DFT (PBE) predicts that rhombohedral Zn2ZrTiO6 (space group R3) has a unit-cell parameter a of 5.278 Å, a c of 14.12 Å, a density ρ of 5.348 g/cm^3 and an average nearest-neighbor distance of 1.981 Å.
PBE+D3(BJ) gives hexagonal LiVNBr (space group P-6m2) (at 6 GPa) a DOS within ~0.2 eV of EF of 0.447 states/eV per atom, a degree of spin polarisation around EF of -10.36 % and a maximum site-projected spin moment of 0.771 μ_B.
DFT (PBEsol) predicts that rhombohedral Sc3GaN4 (space group R-3m) has a lowest ω_opt(Γ) (< 0 if imaginary) of 108.5 cm^-1 and a mean electronic dielectric constant ε∞ of 10.31.
PW91 predicts that tetragonal InGaY2N4 (space group P-42m) has an electron band mass of 0.21 m₀.
DFT (PBEsol) gives monoclinic In4Ga2P3As3 (space group Cm) (remark: doubtful: it includes the strain energy of another functional's geometry) a ΔEf of -0.23 eV atom⁻¹.
DFT (PBE) predicts that cubic WO3 has a bulk elastic modulus of 232 GPa. In the lab, WO3 (P21/c) shows a bulk modulus of 27 GPa.
DFT (PBEsol) gives rhombohedral CuGaO2 (space group R3m) a unit-cell parameter a of 3.245 Å, a c of 15.59 Å, a density ρ of 5.791 g/cm^3, an average nearest-neighbor distance of 1.899 Å, a shortest Ga–X distance (X in the first shell) of 1.845 Å and a longest Ga bond length in the first coordination shell of 1.957 Å. In experiments on CuGaO2 (R-3m), the density is 6.034 g/cm³ (X-ray).
PET-MAD-S 1.6 (machine-learned potential) gives orthorhombic CoVSe4 (space group Cmmm) (at 2.5 GPa) a cell volume per atom of 18.6 Å³/atom.
hybrid DFT (HSE06) predicts that a freestanding sheet of TiSe2 (on the lattice of TiS2) has a calculated electronic band gap of 0.00 eV.
DFT-LDA predicts that ZrSnHf2Si2O12 (space group C2) (-2% uniaxial strain along [010]) has an electron band mass of 0.88 m₀.
DFT-LDA gives rhombohedral graphite (C) (space group R-3m) a Voigt–Reuss–Hill shear modulus of 114.7 GPa, a Hill Young's modulus EH of 278.5 GPa, an elastic stiffness coefficient c11 of 1080 GPa, an elastic stiffness coefficient c12 of 221.3 GPa, an elastic stiffness coefficient c13 of -15.14 GPa and an elastic stiffness coefficient c33 of 41.78 GPa. When C (diamond, Fd-3m) is measured, the shear modulus is 540 GPa (298 K, polycrystalline average) and the Young's modulus is 1200 GPa (natural diamond).
DFT (PBEsol) gives trigonal CSi3 (space group P3m1) (+2.4% uniaxial strain along [0001]) a DOS within ~0.2 eV of EF of 0.277 states/eV per atom, a Fermi velocity averaged over the Fermi surface of 6.357 10⁵ m/s and a uniaxial stress (+ tensile, − compressive) of 5.296 GPa.
DFT-LDA gives trigonal PdTeSe (space group P3m1) a DOS within ~0.2 eV of EF of 0.425 states/eV per atom and a Fermi velocity averaged over the Fermi surface of 6.449 10⁵ m/s.
DFT (PBEsol) gives tetragonal Al2ScInN4 (space group I-4m2) (remark: doubtful) a direction-averaged hole mass mh (harmonic mean) of 0.584 m₀.
DFT (r2SCAN) predicts that rhombohedral CdBe4S3Se2 (space group R3m) has a ΔEf of -0.94 eV atom⁻¹.
DFT (PBE) gives ZrSi2 (space group Fm-3m) a ΔEf of 0.21 eV atom⁻¹. In experiments on ZrSi2 (orthorhombic, Cmcm), the formation enthalpy is -159.5 kJ/mol.
PBE+U gives Mn2Au5O6 (space group P-31m) a net magnetization of 0.00 μB per atom.
DFT (r2SCAN) gives orthorhombic TiV3O8 (space group Pmm2) a maximum site-projected spin moment of 0.888 μ_B.
PBEsol+D3(BJ) gives orthorhombic HgBe3S2Se2 (space group Pmm2) (+2% biaxial strain in the (010) plane, other dimensions held) a direction-averaged hole mass mh (harmonic mean) of 0.633 m₀.
PET-MAD-S 1.6 (machine-learned potential) predicts that hexagonal Li2PbSi (space group P63/mmc) (at 2 GPa) has a cell volume per atom of 20.8 Å³/atom.
PET-OMat-S (machine-learned potential) predicts that tetragonal CuSi2 (space group I4/mcm) has a bulk elastic modulus of 105 GPa.
PET-OMAD-S (machine-learned potential) predicts that tetragonal Tl5Cl4I (space group P4/mmm) has an elastic stiffness coefficient c11 of 27.46 GPa, an elastic stiffness coefficient c12 of 13.64 GPa, an elastic stiffness coefficient c13 of 14.69 GPa, an elastic stiffness coefficient c33 of 39.61 GPa and an elastic stiffness coefficient c44 of 4.88 GPa.
PET-MAD-S 1.6 (machine-learned potential) gives monoclinic BeCd4Zn3Te8 (space group Pm) a bulk elastic modulus of 43 GPa.
DFT (PBEsol) gives hexagonal Li6NiPb2 (space group P-62m) a density ρ of 5.290 g/cm^3, an average nearest-neighbor distance of 2.700 Å, a unit-cell parameter a of 7.692 Å, a c of 3.154 Å and a Ni-site bond length averaged over the 11 nearest neighbours of 2.721 Å.